Calculated properties

When an O atom (bonded to 2 In and 2 Zn; 2.51 Å from the defect) at an O vacancy (charge 0; the missing O was bonded to 2 In and 1 Zn; nearest metals In at 1.8 Å, In at 1.9 Å, Zn at 2.0 Å, Ga at 3.0 Å and Zn at 3.4 Å) in amorphous InGaZnO<sub>4</sub> cooled from the melt at 3 K/ps is calculated with HSE06 on r²SCAN geometries (remark: such values missed their lab check; a learned potential made the glass), the ¹⁷O C_Q is -4.79 MHz.